DFT results

surface-hydroxylated α-Al2O3(0001) with bridge-bonded OH at an areal density of 15.3 nm⁻², loss peak (mostly the O-H stretch of hydrogen-bonded OH bonded to two Al; the lower in wavenumber of 2 such) in the infrared difference spectrum (after less before, reacting groups only, field normal to the surface, 20 cm-1 line width) of the step O-SiMe3* + ZnEt2 → O-ZnEt* + SiMe3Et (earlier: SiMe3(NMe2) binds at O-H and loses NMe2 as HNMe2), slab model with a cell area of 1.4 nm²; r²SCAN+rVV10 (remark: not checked against measurements; the product may have lower forms); infrared (IR) absorption intensity lost per simulation cell, as for one line of the same height: 4.0 km/mol
fully passivated Si(100)-2×1 with one OH on each dimer atom along one side of the row and one H on each along the other, loss peak (mostly the Si-H stretch of SiH bonded to three Si) in the infrared difference spectrum (after less before, reacting groups only, field normal to the surface, 20 cm-1 line width) of the step O-H* + O-HfCl3* → (O)2HfCl2* + HCl (earlier: HfCl4 binds at O-H and loses Cl as HCl), slab model with a cell area of 1.2 nm²; r²SCAN+rVV10 (remark: not checked against measurements; the product may have lower forms); infrared (IR) absorption intensity lost per simulation cell, as for one line of the same height: 7.1 km/mol